Simulation summary

Q: What does r²SCAN+SOC give for In at the Y position in O6ScY3 (R-3) (1 in 12) (remark: doubtful: it includes the strain energy of another functional's geometry)?
A: The substitution energy E_sub is 5.48 eV.

Q: What does BEEF-vdW give for Ru at the Ti position in Au4Ti (C2/m) (1 in 6) (remark: doubtful: it includes the strain energy of another functional's geometry)?
A: The substitution energy E_sub is 2.77 eV.

Task: estimate the r²SCAN+rVV10 result for P at the Se position in Fe2OSe2Sr (Pmmn) (1 in 8) (remark: not the ground state).
Answer: substitution energy E_sub 1.38 eV

Q: What does PET-MAD-S 1.6 (machine-learned potential) give for Zn at the Cd position (site 1 of 2) in Ba2Cd2Sb3 (C2/m) (1 in 8)?
A: The substitution energy E_sub is 0.24 eV.